{"compound": "I6RbTa", "space_group": "R-3, rhombohedral", "method": "r2SCAN+rVV10", "bulk modulus [GPa]": 13}